the trigonal HfNb3C4(01-12) surface in P-3m1, No. 164 was studied in DFT (PBEsol), where its work function equals 4.76 eV. Within DFT (r2SCAN), Cu2CdO4 in I41/a (temperature: 300) is found to have a largest principal value of the r2SCAN BTE lattice thermal conductivity tensor at 300 K of 10.58 W m-1 K-1, a direction-averaged phonon thermal conductivity of the isotopically pure crystal at 300 K from the Boltzmann transport equation with r2SCAN of 9.20 W m-1 K-1, a 4ph scattering rate Γ_4ph normalised by the total rate for heat-carrying modes at 300 K (BTE with r2SCAN force constants) of 5.8 %, a Λ at κ_cum/κ_L = 0.5 (r2SCAN phonon BTE, 300 K) of 47.7 nm, a lattice thermal conductivity along the a axis at 300 K from the Boltzmann transport equation with r2SCAN of 8.34 W m-1 K-1 and a lattice thermal cond. κ_latt ∥ b (T = 300 K, r2SCAN, Boltzmann eq.) of 8.34 W m-1 K-1.